Calculations on a (001)-oriented In2RhMg surface (Cmcm, #63) (12.6 Å thick layer) with PBEsol yield a γ_surf of 1.11 J/m^2.
Calculations on a hafnium substitutional on zirconium (site 2 of 2) in Zr3Sr2O8 (C2/m, #12) (substituted fraction x = 1/6) with PBEsol yield a substitutional energy of -0.14 eV.